Simulation summary

When Cs2NaBAs2 (space group Immm) is calculated with r2SCAN+rVV10, the magnetic moment is 0.00 μB/atom.
When YPoSe (space group Immm) is calculated with r2SCAN+rVV10, the magnetic moment is 0.00 μB/atom.
When MgTaN2 (space group P6_3/mmc) is calculated with r2SCAN meta-GGA (remark: the magnetic order is undecided), the magnetic moment is 0.18 μB/atom.
We ran r2SCAN meta-GGA on Pt3Sb2 (space group Ibam) and found that its magnetic moment is 0.00 μB/atom.
We ran r2SCAN meta-GGA on SrVO2(PO4) (space group P2_1/c) and found that its magnetic moment is 0.00 μB/atom.
When Hg2Sb4O5Br4 (space group C2) is calculated with r2SCAN meta-GGA, the magnetic moment is 0.00 μB/atom.
We ran r2SCAN+rVV10 on KCaTaS4 (space group Pnma) and found that its magnetic moment is 0.00 μB/atom.
When Tl3Cu2Se3 (space group P3m1) is calculated with r2SCAN meta-GGA, the magnetic moment is 0.00 μB/atom.
We ran r2SCAN+rVV10 on RbIr2P2 (space group I4/mmm) and found that its magnetic moment is 0.00 μB/atom.
We ran r2SCAN+rVV10 on LiBiSn2Te4 (space group C2/m) and found that its magnetic moment is 0.00 μB/atom.
We ran r2SCAN+rVV10 on Li4OsH6 (space group R-3c) and found that its magnetic moment is 0.00 μB/atom.
We ran r2SCAN meta-GGA on Li2ThF6 (space group Fm-3m) and found that its magnetic moment is 0.00 μB/atom.
When (PCl4)(SeCl5) (space group P4/nmm) is calculated with r2SCAN+D4, the magnetic moment is 0.00 μB/atom.
We ran r2SCAN meta-GGA on ZnBe2WN4 (space group Pc) and found that its magnetic moment is 0.00 μB/atom.
We ran r2SCAN meta-GGA on Rb(AsF3)(BF4) (space group P2_13) and found that its magnetic moment is 0.00 μB/atom.
When β-PbO (space group Pbcm) is calculated with DFT (PBEsol), the magnetic moment is 0.00 μB/atom.
When KLu(CO3)2 (space group R-3m) is calculated with r2SCAN meta-GGA, the magnetic moment is 0.00 μB/atom.
When Y2NiO2 (space group I4/mmm) is calculated with r2SCAN meta-GGA (remark: the magnetic order is undecided), the magnetic moment is 0.00 μB/atom.
When K2LiVO4 (space group C2/m) is calculated with r2SCAN meta-GGA, the magnetic moment is 0.00 μB/atom.
When LaCdO2I (space group Cmc2_1) is calculated with vdW-DF3-opt2, the magnetic moment is 0.00 μB/atom.
When CuZn2InSe4 (space group I-4) is calculated with r2SCAN meta-GGA, the magnetic moment is 0.00 μB/atom.
We ran r2SCAN+D4 on Li3AuS2 (space group Ibam) and found that its magnetic moment is 0.00 μB/atom.
We ran r2SCAN meta-GGA on LaScSi2H2 (space group Amm2) and found that its magnetic moment is 0.00 μB/atom.
We ran r2SCAN+rVV10 on K2NiAs2 (space group Cmcm) and found that its magnetic moment is 0.00 μB/atom.
When beta-ThAs2 is calculated with r2SCAN meta-GGA, the magnetic moment is 0.00 μB/atom.
We ran r2SCAN+rVV10 on InBN (space group Pca21) and found that its magnetic moment is 0.00 μB/atom.
When Pa3Pt2P3 (space group R3m) is calculated with r2SCAN meta-GGA, the magnetic moment is 0.00 μB/atom.
We ran r2SCAN+rVV10 on PbInBSe4 (space group I-4) and found that its magnetic moment is 0.00 μB/atom.
We ran r2SCAN meta-GGA on BaZn5 (space group Cmcm) and found that its magnetic moment is 0.00 μB/atom.
We ran r2SCAN meta-GGA on ordered Cs0.5K0.5SnAs (space group Pm) and found that its magnetic moment is 0.00 μB/atom.
We ran vdW-DF-cx on Sn3Se2S (space group P2_1/m) and found that its magnetic moment is 0.00 μB/atom.
We ran r2SCAN+rVV10 on CsKNi3As3 (space group Amm2) and found that its magnetic moment is 0.00 μB/atom.